DFT results

- single O2 molecule in an interstitial position in amorphous 2:1 Ga-Zn oxide, charge -1, as a superoxide ion, with O bonded to Ga at 2.07 Å, and O bonded to Ga at 2.08 Å: DFT (r2SCAN) (remark: a learned potential made the glass) O–O bond distance 1.319 Å, maximum harmonic wavenumber ν̃_max of the defect atoms, host held fixed 1198 cm⁻¹, average partial charge of that oxygen from Bader analysis -0.37 e
- interstitial oxygen in amorphous indium zinc oxide (In:Zn = 1:1), charge 0, as a peroxide ion, with O bonded to Zn at 1.94 Å, In at 2.22 Å, Zn at 2.38 Å, and O bonded to Zn at 1.95 Å, In at 2.28 Å, Zn at 2.47 Å: DFT (r2SCAN) (remark: a learned potential made the glass) O–O bond distance 1.509 Å, maximum harmonic wavenumber ν̃_max of the defect atoms, host held fixed 844 cm⁻¹, average partial charge of that oxygen from Bader analysis -0.72 e
- interstitial oxygen in amorphous indium gallium zinc oxide (In:Ga:Zn = 10:1:1), charge 0, as a peroxide ion, with O bonded to In at 2.24 Å, Ga at 2.26 Å, In at 2.27 Å, and O bonded to In at 2.14 Å, In at 2.29 Å: DFT (r2SCAN) (remark: a learned potential made the glass) O–O bond distance 1.480 Å, maximum harmonic wavenumber ν̃_max of the defect atoms, host held fixed 852 cm⁻¹, average partial charge of that oxygen from Bader analysis -0.71 e
- an interstitial O2 molecule in amorphous InGaZnO4 of low density (5.24 g/cm³), charge 0, as a triplet O2 molecule, with O bonded to no metal, and O bonded to no metal: DFT (r2SCAN) (remark: a learned potential made the glass) O–O bond distance 1.206 Å, maximum harmonic wavenumber ν̃_max of the defect atoms, host held fixed 1605 cm⁻¹, average partial charge of that oxygen from Bader analysis -0.01 e
- single O2 molecule in an interstitial position in amorphous Ga2O3, charge -1, as a superoxide ion, with O bonded to no metal, and O bonded to Ga at 1.93 Å: DFT (r2SCAN) (remark: a learned potential made the glass) O–O bond distance 1.322 Å, maximum harmonic wavenumber ν̃_max of the defect atoms, host held fixed 1190 cm⁻¹, average partial charge of that oxygen from Bader analysis -0.38 e
- interstitial molecular O2 in amorphous In-Ga-Zn-O with In:Ga:Zn of 2:1:2, charge 0, as a triplet O2 molecule, with O bonded to Zn at 2.36 Å, and O bonded to no metal: DFT (r2SCAN) (remark: a learned potential made the glass) O–O bond distance 1.213 Å, maximum harmonic wavenumber ν̃_max of the defect atoms, host held fixed 1500 cm⁻¹, average partial charge of that oxygen from Bader analysis -0.08 e
- interstitial oxygen in amorphous indium zinc oxide (In:Zn = 2:1), charge 0, as a peroxide ion, with O bonded to In at 2.17 Å, In at 2.18 Å, and O bonded to In at 2.14 Å, In at 2.26 Å: DFT (r2SCAN) (remark: a learned potential made the glass) O–O bond distance 1.473 Å, maximum harmonic wavenumber ν̃_max of the defect atoms, host held fixed 896 cm⁻¹, average partial charge of that oxygen from Bader analysis -0.70 e
- interstitial oxygen in amorphous indium gallium zinc oxide (In:Ga:Zn = 2:1:3), charge 0, as a peroxide ion, with O bonded to Ga at 1.91 Å, In at 2.38 Å, and O bonded to Zn at 2.01 Å, Zn at 2.02 Å, Zn at 2.15 Å: DFT (r2SCAN) (remark: a learned potential made the glass) O–O bond distance 1.481 Å, maximum harmonic wavenumber ν̃_max of the defect atoms, host held fixed 873 cm⁻¹, average partial charge of that oxygen from Bader analysis -0.69 e
- single O2 molecule in an interstitial position in amorphous 3:1 In-Ga oxide, charge -2, as a peroxide ion, with O bonded to In at 2.18 Å, In at 2.26 Å, and O bonded to Ga at 2.05 Å, In at 2.15 Å: DFT (r2SCAN) (remark: a learned potential made the glass) O–O bond distance 1.462 Å, maximum harmonic wavenumber ν̃_max of the defect atoms, host held fixed 904 cm⁻¹, average partial charge of that oxygen from Bader analysis -0.72 e
- an interstitial O2 molecule in amorphous In-Ga-Zn oxide (In:Ga:Zn = 1:3:2), charge -2, as a peroxide ion, with O bonded to Ga at 2.01 Å, Ga at 2.22 Å, In at 2.34 Å, Zn at 2.48 Å, and O bonded to Zn at 1.96 Å, In at 2.26 Å, In at 2.62 Å: DFT (r2SCAN) (remark: a learned potential made the glass) O–O bond distance 1.473 Å, maximum harmonic wavenumber ν̃_max of the defect atoms, host held fixed 880 cm⁻¹, average partial charge of that oxygen from Bader analysis -0.72 e
- peroxide state of self-trapped holes (charge +2) in amorphous In-Ga oxide with cation ratio In:Ga = 2:1, charge +2, as a peroxide ion, with O bonded to Ga at 1.92 Å, In at 2.37 Å, and O bonded to Ga at 1.91 Å: DFT (r2SCAN) (remark: a learned potential made the glass) O–O bond distance 1.495 Å, maximum harmonic wavenumber ν̃_max of the defect atoms, host held fixed 860 cm⁻¹, average partial charge of that oxygen from Bader analysis -0.72 e
- interstitial oxygen in amorphous indium gallium zinc oxide (In:Ga:Zn = 4:2:3), charge 0, as a peroxide ion, with O bonded to Ga at 1.96 Å, In at 2.19 Å, and O bonded to In at 2.09 Å, Zn at 2.19 Å, In at 2.64 Å: DFT (r2SCAN) (remark: a learned potential made the glass) O–O bond distance 1.498 Å, maximum harmonic wavenumber ν̃_max of the defect atoms, host held fixed 840 cm⁻¹, average partial charge of that oxygen from Bader analysis -0.72 e
- an interstitial O2 molecule in amorphous In-Ga-Zn oxide (In:Ga:Zn = 1:2:1), charge 0, as a triplet O2 molecule, with O bonded to no metal, and O bonded to Zn at 2.32 Å: DFT (r2SCAN) (remark: a learned potential made the glass) O–O bond distance 1.221 Å, maximum harmonic wavenumber ν̃_max of the defect atoms, host held fixed 1452 cm⁻¹, average partial charge of that oxygen from Bader analysis -0.11 e
- peroxide state of self-trapped holes (charge +2) in amorphous In-Zn oxide with cation ratio In:Zn = 1:3, charge +2, as a peroxide ion, with O bonded to Zn at 1.96 Å, Zn at 2.02 Å, Zn at 2.08 Å, and O bonded to Zn at 2.10 Å, Zn at 2.14 Å, Zn at 2.32 Å: DFT (r2SCAN) (remark: a learned potential made the glass; the holes would rather be in the valence band) O–O bond distance 1.526 Å, maximum harmonic wavenumber ν̃_max of the defect atoms, host held fixed 779 cm⁻¹, average partial charge of that oxygen from Bader analysis -0.71 e
- single O2 molecule in an interstitial position in amorphous 1:5 In-Ga oxide, charge -2, as a peroxide ion, with O bonded to In at 2.12 Å, In at 2.22 Å, and O bonded to Ga at 1.92 Å, In at 2.55 Å: DFT (r2SCAN) (remark: a learned potential made the glass) O–O bond distance 1.513 Å, maximum harmonic wavenumber ν̃_max of the defect atoms, host held fixed 836 cm⁻¹, average partial charge of that oxygen from Bader analysis -0.72 e